crystal; space group; method; atomic volume [Å³/atom]
orthorhombic Cd3SnSe3Te; #47; DFT-LDA; 23.8